DFT results

- solid Pd(C11H5F6N2)(acac) (C11H5F6N2 has SMILES FC(F)(F)c1cc(C(F)(F)F)c(-c2ccccn2)[n-]1), molecular solid crystallizing in P$\bar{1}$, primitive cell containing 2 formula units: rev-vdW-DF2 average palladium–oxygen bond length 1.988 Å, average palladium–nitrogen bond length 2.015 Å, shortest intermolecular d(C···H) 2.56 Å, shortest intermolecular d(F···H) 2.44 Å, minimum intermolecular C–C distance 3.42 Å, minimum intermolecular Pd–Pd distance 3.53 Å